niobium nickel selenide (Nb₂NiSe₅) (space group Cmcm) / r2SCAN+rVV10 / mass per unit volume 6.02 g/cm³ / E_hull (compound itself excluded from the hull) 20 meV/atom / crystal binding energy relative to isolated atoms 4.84 eV per atom / DOS at E_F 0.20 per eV per atom
iron germanide (Fe₁₃Ge₃) (space group Pm3̄m) / DFT (r2SCAN) / mass per unit volume 8.14 g/cm³ / E_hull (compound itself excluded from the hull) 31 meV/atom / crystal binding energy relative to isolated atoms 4.55 eV per atom / DOS at E_F 0.65 per eV per atom
Sc3TaN4 (space group Cmmm) / DFT (r2SCAN) / mass per unit volume 7.01 g/cm³ / E_hull (compound itself excluded from the hull) 35 meV/atom / crystal binding energy relative to isolated atoms 6.88 eV per atom / DOS at E_F 0.21 per eV per atom
SnSb₂Te₄ (space group R3̄m) / vdW-DF3-opt2 / mass per unit volume 6.39 g/cm³ / E_hull (compound itself excluded from the hull) 1 meV/atom / DOS at E_F 0.00 per eV per atom; vs expt.: density 6.493 g/cm³ (trigonal, calculated from lattice parameters)
LuTiTaO6 (space group P21/c) / DFT (r2SCAN) / mass per unit volume 8.04 g/cm³ / E_hull (compound itself excluded from the hull) 18 meV/atom / crystal binding energy relative to isolated atoms 7.23 eV per atom
scandium hafnium nitride (ScHf₆N) (space group C2/c) / r2SCAN+rVV10 / mass per unit volume 11.76 g/cm³ / E_hull (compound itself excluded from the hull) 38 meV/atom / crystal binding energy relative to isolated atoms 6.67 eV per atom / DOS at E_F 0.69 per eV per atom
Fe-Al compound Fe₅Al₃ (space group Im3̄m) / DFT (r2SCAN) / mass per unit volume 5.99 g/cm³ / E_hull (compound itself excluded from the hull) 101 meV/atom / crystal binding energy relative to isolated atoms 4.39 eV per atom / DOS at E_F 0.78 per eV per atom
Mn2Pd4InSb (space group R-3m) / DFT (r2SCAN) / mass per unit volume 9.78 g/cm³ / E_hull (compound itself excluded from the hull) 22 meV/atom / crystal binding energy relative to isolated atoms 3.99 eV per atom / DOS at E_F 0.37 per eV per atom
silver zinc indium selenide (AgZnInSe₃) (space group C222₁) / DFT (r2SCAN) / mass per unit volume 5.55 g/cm³ / E_hull (compound itself excluded from the hull) 16 meV/atom / crystal binding energy relative to isolated atoms 3.01 eV per atom
MnIrSi (space group Pnma) / DFT (r2SCAN) / mass per unit volume 10.71 g/cm³ / E_hull (compound itself excluded from the hull) -122 meV/atom / crystal binding energy relative to isolated atoms 5.72 eV per atom / DOS at E_F 0.05 per eV per atom
fcc Co / r2SCAN+rVV10 / mass per unit volume 9.12 g/cm³ / E_hull (compound itself excluded from the hull) 5 meV/atom / crystal binding energy relative to isolated atoms 4.99 eV per atom / DOS at E_F 0.62 per eV per atom; vs expt.: density 8.8 g/cm³ (fcc, 298 K), cohesive energy 440 kJ/mol (fcc, heat of atomization at 298 K)
lithium manganese titanium oxide (Li₄Mn₃Ti₅O₁₆) (space group Cm) / r2SCAN+U / mass per unit volume 3.94 g/cm³ / E_hull (compound itself excluded from the hull) 41 meV/atom
Y-Ag compound Y₂Ag₅ (space group Ibam) / DFT (r2SCAN) / mass per unit volume 8.06 g/cm³ / E_hull (compound itself excluded from the hull) 50 meV/atom / crystal binding energy relative to isolated atoms 3.46 eV per atom / DOS at E_F 0.65 per eV per atom
Mg-Ag-Al compound Mg₂AgAl (space group Cmcm) / DFT (r2SCAN) / mass per unit volume 4.03 g/cm³ / E_hull (compound itself excluded from the hull) 16 meV/atom / crystal binding energy relative to isolated atoms 2.59 eV per atom / DOS at E_F 0.27 per eV per atom
Ti-Ta-Tl compound Ti₂TaTl (space group P4/mmm) / DFT (r2SCAN) / mass per unit volume 10.77 g/cm³ / E_hull (compound itself excluded from the hull) 18 meV/atom / crystal binding energy relative to isolated atoms 4.86 eV per atom / DOS at E_F 0.74 per eV per atom
monoclinic HfO₂ (space group P2₁/c) / DFT (r2SCAN) / mass per unit volume 10.14 g/cm³ / E_hull (compound itself excluded from the hull) -394 meV/atom / crystal binding energy relative to isolated atoms 7.85 eV per atom; vs expt.: density 10.108 g/cm³ (monoclinic, baddeleyite type, 298 K, X-ray density), cohesive energy 7.6959 eV per atom (monoclinic, 0 K)
indium vanadium telluride (In₂VTe₄) (space group P3̄m1) / r2SCAN+rVV10 / mass per unit volume 5.67 g/cm³ / E_hull (compound itself excluded from the hull) -6 meV/atom / crystal binding energy relative to isolated atoms 3.36 eV per atom
FeGaGe (space group Fmmm) / DFT (r2SCAN) / mass per unit volume 7.52 g/cm³ / E_hull (compound itself excluded from the hull) 111 meV/atom / crystal binding energy relative to isolated atoms 3.76 eV per atom / DOS at E_F 0.36 per eV per atom
CuHg2InSe4 (space group Pmn21) / DFT (r2SCAN) / mass per unit volume 6.90 g/cm³ / E_hull (compound itself excluded from the hull) 6 meV/atom / crystal binding energy relative to isolated atoms 2.57 eV per atom
Hf-In compound Hf₂In₅ (space group P4/mbm) / r2SCAN+rVV10 / mass per unit volume 9.65 g/cm³ / E_hull (compound itself excluded from the hull) -42 meV/atom / crystal binding energy relative to isolated atoms 4.06 eV per atom / DOS at E_F 0.46 per eV per atom
yttrium nickel aluminum germanide (Y₂NiAl₄Ge₂) (space group I4/mmm) / DFT (r2SCAN) / mass per unit volume 4.93 g/cm³ / E_hull (compound itself excluded from the hull) -17 meV/atom / crystal binding energy relative to isolated atoms 4.58 eV per atom / DOS at E_F 0.33 per eV per atom
Ca₂Sb₂S₅ (space group P2₁/c) / r2SCAN+rVV10 / mass per unit volume 3.56 g/cm³ / E_hull (compound itself excluded from the hull) 1 meV/atom / crystal binding energy relative to isolated atoms 4.10 eV per atom; vs expt.: density 3.52 g/cm³ (X-ray density, X-ray diffraction)
Mg-Rh compound Mg₂Rh (space group I4/mmm) / DFT (r2SCAN) / mass per unit volume 4.97 g/cm³ / E_hull (compound itself excluded from the hull) -28 meV/atom / crystal binding energy relative to isolated atoms 3.38 eV per atom / DOS at E_F 0.30 per eV per atom
SrSeO3 (space group P21/m) / optB86b-vdW / mass per unit volume 4.66 g/cm³ / E_hull (compound itself excluded from the hull) -122 meV/atom